Computed values

At the vdW-DF-cx level, CoNiSi4 (R-3m) (+3% (0001) biaxial strain, out-of-plane dimension fixed) shows a calculated band gap of 0.0 eV.

At the RPBE level, CsCl-type NbRu shows an energy of formation of -0.2 eV per atom.

According to PBEsol, alpha-Ti has a density of 4.754 g/cm³, a mean distance to the nearest neighbour of 2.839 Å, a lattice constant a of 2.902 Å, a lattice constant c of 4.585 Å and a mean distance from the Ti site to its 12 nearest neighbours of 2.871 Å. When it is measured, the density is 4.5 g/cm³ (wire) and a = 2.95, c = 4.72 Å (α, hcp, phase stable below 880 C).

At the PBE level, Mg3SSe2 (I-4m2) shows a shear modulus (Hill average) of 17.33 GPa, a Young's modulus (Hill average) of 46.48 GPa, an elastic constant C11 of 77.77 GPa, an elastic constant C12 of 26.53 GPa and an elastic constant C13 of 42.08 GPa.